DFT results

[r2SCAN+rVV10] MgSrSe₂ (No. 166): elastic shear modulus = 32.1 GPa, tensile modulus = 80.8 GPa, Poisson's ratio (μ) = 0.26, calculated density = 4.47 g cm⁻³, incompressibility K = 55.7 GPa, universal elastic anisotropy index = 0.07
[r2SCAN meta-GGA] La2Au4Ga3Si (P-4m2): ΔEf = -0.72 eV/atom
[r2SCAN meta-GGA] IrCuBiO₆ (No. 7): theoretical band gap = 0.13 eV
[r2SCAN meta-GGA] PtMg₃Sc₃Si₂ (No. 189): L* (CIELAB colour) = 75, CIELAB red-green coordinate a* = -3, b* = -4, CIE 1976 a,b chroma = 5